r²SCAN gives orthorhombic SnZnN2 [Pna21, no. 33] an energy separation between the two highest valence bands of 0.00 eV.
r²SCAN predicts that ZrCe2Ca3N6 [C2/m, no. 12] has an energy separation between the two highest valence bands of 0.09 eV.
r²SCAN gives TiSr3O5 [I4/mcm, no. 140] an energy separation between the two highest valence bands of 0.00 eV.
r²SCAN predicts that MgO [P3m1, no. 156] has an energy separation between the two highest valence bands of 0.04 eV.
r2SCAN+rVV10 predicts that NH4BC4N4 [I41/a, no. 88] has an energy separation between the two highest valence bands of 0.00 eV.
r²SCAN gives ZnV2Te2O10 [P-1] an energy separation between the two highest valence bands of 0.35 eV.
r²SCAN gives PaLi2SbO6 [R-3, no. 148] an energy separation between the two highest valence bands of 0.44 eV.
r2SCAN+rVV10 gives SrHgI2 [R-3m] an energy separation between the two highest valence bands of 1.03 eV.
r2SCAN+rVV10 predicts that Sn2TlNaF6 [R3, no. 146] has an energy separation between the two highest valence bands of 0.79 eV.
r²SCAN predicts that TaScBa2S6 [P21/c, no. 14] has an energy separation between the two highest valence bands of 0.00 eV.
r²SCAN predicts that Ir3PaBa4O12 [R-3m, no. 166] has an energy separation between the two highest valence bands of 0.16 eV.
r2SCAN+rVV10 predicts that TiRb2Br4F2 [I4/mmm, no. 139] has an energy separation between the two highest valence bands of 0.27 eV.